Simulation summary

Compound  Case  Theory  Remark  ¹⁷O QCC (C_Q) [MHz]
amorphous form of InGaZnO4  O atom (bonded to 2 In and 2 Zn; 2.83 Å from the defect) at an O vacancy (charge 0; the missing O was bonded to 1 In, 1 Ga and 2 Zn; nearest metals Ga at 1.8 Å, In at 2.3 Å, Zn at 2.5 Å, Zn at 2.5 Å and Zn at 3.2 Å)  HSE06 on r²SCAN geometries  such values missed their lab check; a learned potential made the glass  -1.20